DFT results

amorphous-phase InGaZnO4, O atom (bonded to 3 In and 1 Zn; 2.67 Å from the defect) at an O vacancy (charge 0; the missing O was bonded to 2 In, 1 Ga and 1 Zn; nearest metals In at 2.1 Å, Zn at 2.2 Å, In at 2.3 Å, Ga at 2.4 Å and Zn at 3.3 Å) by r²SCAN (remark: not checked against measurements; a learned potential made the glass; with the core hole its sign may differ) → O 1s XPS binding energy shift (initial-state approximation) referenced to the mean of all O sites in the defect-free film 0.27 eV, change in the atom's initial-state O 1s binding energy on introducing the defect 0.02 eV